DFT results

formula  space group  theory  remark  top optical phonon [cm⁻¹]
La4Fe2Zn2BC  I4/mmm  r2SCAN  doubtful; without LO-TO splitting  649